First-principles data

r2SCAN meta-GGA predicts that tetragonal AuGe$_{2}$La$_{5}$ [I4/mcm] has a ⟨V$_{Bader}$⟩(La) of 25.8 Å^3, a ⟨V$_{Bader}$⟩(Au) of 36.2 Å^3 and a ⟨V$_{Bader}$⟩(Ge) of 31.8 Å^3.
r2SCAN meta-GGA gives orthorhombic Hg$_{6}$K [Pnma] a ⟨V$_{Bader}$⟩(K) of 21.8 Å^3 and a ⟨V$_{Bader}$⟩(Hg) of 29.8 Å^3.
r2SCAN meta-GGA gives orthorhombic HfIn$_{6}$Zr$_{5}$ [Immm] a ⟨V$_{Bader}$⟩(Hf) of 19.0 Å^3, a ⟨V$_{Bader}$⟩(Zr) of 18.3 Å^3 and a ⟨V$_{Bader}$⟩(In) of 25.2 Å^3.
r2SCAN meta-GGA gives hexagonal Ga$_{3}$Pd$_{2}$RhSc$_{3}$ [P$\bar{6}$2m] a ⟨V$_{Bader}$⟩(Sc) of 10.9 Å^3, a ⟨V$_{Bader}$⟩(Rh) of 20.6 Å^3, a ⟨V$_{Bader}$⟩(Pd) of 23.2 Å^3 and a ⟨V$_{Bader}$⟩(Ga) of 17.6 Å^3.
r2SCAN meta-GGA gives tetragonal CoRhSc$_{2}$ [P4/mmm] a ⟨V$_{Bader}$⟩(Sc) of 10.4 Å^3, a ⟨V$_{Bader}$⟩(Co) of 20.1 Å^3 and a ⟨V$_{Bader}$⟩(Rh) of 23.2 Å^3.
r2SCAN meta-GGA predicts that TlCaZrF7 [Cmcm] has a ⟨V$_{Bader}$⟩(Tl) of 31.4 Å^3, a ⟨V$_{Bader}$⟩(Ca) of 11.3 Å^3, a ⟨V$_{Bader}$⟩(Zr) of 9.5 Å^3 and a ⟨V$_{Bader}$⟩(F) of 15.6 Å^3.
r2SCAN meta-GGA predicts that Tl2Cr2VSe6 [C2/m] has a ⟨V$_{Bader}$⟩(Tl) of 29.7 Å^3, a ⟨V$_{Bader}$⟩(Cr) of 10.8 Å^3, a ⟨V$_{Bader}$⟩(V) of 10.5 Å^3 and a ⟨V$_{Bader}$⟩(Se) of 28.9 Å^3.
r2SCAN meta-GGA predicts that monoclinic CeGd$_{3}$S$_{4}$ [C2/m] has a ⟨V$_{Bader}$⟩(Ce) of 21.2 Å^3, a ⟨V$_{Bader}$⟩(Gd) of 17.7 Å^3 and a ⟨V$_{Bader}$⟩(S) of 26.3 Å^3.